Calculated properties

Cr2LaP2 (I4/mmm), point defect Co_Cr, 1 in every 10 substituted; DFT (r2SCAN); mean density of states in a window of roughly ±0.4 eV centred on EF 0.737 states/eV per atom; spin polarization around the Fermi energy 10.91 %; net μ_spin per cell 15.67 Bohr magnetons; maximum spin magnetic moment on a single atom 2.182 Bohr magnetons
AgLaSb2 (P4/nmm), neutral point defect V_Sb (4-fold site), 32 atoms per supercell; rev-vdW-DF2 (remark: doubtful); mean density of states in a window of roughly ±0.4 eV centred on EF 0.248 states/eV per atom
Al3Rh4Ti (P4/mmm), neutral point defect V_Al (site 2 of 3), 32 atoms per supercell; DFT (PBEsol); mean density of states in a window of roughly ±0.4 eV centred on EF 0.383 states/eV per atom
Al3Ti10Sb3 (P-62m), neutral point defect V_Sb, 32 atoms per supercell; DFT-LDA; mean density of states in a window of roughly ±0.4 eV centred on EF 1.061 states/eV per atom